DFT results

1. Na2GaPuBr6 [R3, No. 146]: r²SCAN+rVV10 volume 31.8 Å³/atom
2. Cs5CdNi4F15 [P63/mmc, No. 194]: r²SCAN+U volume 16.9 Å³/atom